transition-state theory on rev-vdW-DF2//r2SCAN+rVV10 gives the reaction Ru(PhEt)(Et-chd) → Ru(PhEt)* + Et-chd* (Ru(PhEt)(Et-chd) = (1-ethyl-1,4-cyclohexadiene)(ethylbenzene)ruthenium) at a full inhibitor layer of acetic acid (bound by AcOH → C2H3O2* + ½ H2; 7.6 per nm²), less one molecule per cell, on bare ruthenium(0001) (1.57 nm² supercell, gas pressure 10 Pa) (remark: not checked against measurements; a surface atom is drawn up, over an unknown barrier; from a constrained structure, not a true saddle; its electronic state is in doubt; with estimated vibrations) a log10 of the first-order rate constant for reaction of the adsorbed species, in s⁻¹, at 250 °C of -59.4.

transition-state theory on optB88-vdW//r2SCAN+rVV10 gives the reaction [C2H3O2]* + RuCp2 → C5H5* + [C2H3O2]Ru(C5H5) (RuCp2 = bis(cyclopentadienyl)ruthenium) at a full inhibitor layer of acetic acid (bound by AcOH + NH2* → C2H3O2* + NH3; 4.3 per nm²), less one molecule per cell, on amorphous Si3N4 with 4.3 NH2 and 4.3 NH per 100 Å² of surface (1.16 nm² supercell, gas pressure 10 Pa) (remark: not checked against measurements; from a constrained structure, not a true saddle; its edge-sharing tetrahedra may be unusually reactive; one patch of a glass that a learned potential made; the slab has a lower form; with estimated vibrations) a log10 of the first-order rate constant for reaction of the adsorbed species, in s⁻¹, at 250 °C of -33.0.